First-principles data

Crystal & Symmetry & Case & Functional & Remark & Highest-frequency Γ mode without LO–TO splitting [1/cm] & experimental value \\
\hline
Cu₃Sr₂Ge & R3̄m, no. 166 & - & DFT-PBEsol & without LO-TO splitting & 164 & - \\
L12 GaFe₃ & - & under biaxial strain of -1% in the (001) plane & DFT-HSE06 & without LO-TO splitting & 280 & - \\
Si₅CGe₄ & I4̄m2, no. 119 & [110], [001] shear strain component = +1.2% & DFT-r2SCAN & without LO-TO splitting & 557 & - \\
M'-YTaO4 & P2/c & -1.5% biaxial strain in the (010) plane, other dimensions held & DFT-r2SCAN & without LO-TO splitting & 835 & unstrained YTaO4 (M' (modified monoclinic), P2/c): highest zone-centre phonon = 818 cm⁻¹ (powder, Raman-active modes only, Raman spectroscopy) \\
ordered HgSe₀.₅S₀.₂₅Te₀.₂₅ & Pm, no. 6 & - & DFT-PBEsol & without LO-TO splitting & 242 & - \\
Ga4Al3N7 & R3m & on the lattice of Sc4Al3N7 & DFT-r2SCAN & without LO-TO splitting & 701 & - \\
Rh₅Ti & Cmmm, no. 65 & uniaxial strain ε = +1% along [001] & DFT-PBEsol & without LO-TO splitting & 260 & - \\
TiZr₂Mg & P4/mmm, no. 123 & - & EAM (force field) & without LO-TO splitting & 289 & - \\
CoFeTa₄ & I422, no. 97 & [110], [001] shear strain component = +4.5% & DFT-PBEsol & without LO-TO splitting & 313 & - \\
IrTiP & P6̄2m, no. 189 & - & DFT-PBEsol & without LO-TO splitting & 422 & - \\
SnSc₄O₈ & C2/m, no. 12 & - & rigid-ion Morse (force field) & doubtful: it relaxed to a cell whose proportions differ from the given one's by over 8%; without LO-TO splitting & 839 & - \\
Al₃CuAs₂Se₂ & P4̄m2, no. 115 & - & DFT-r2SCAN & without LO-TO splitting & 404 & - \\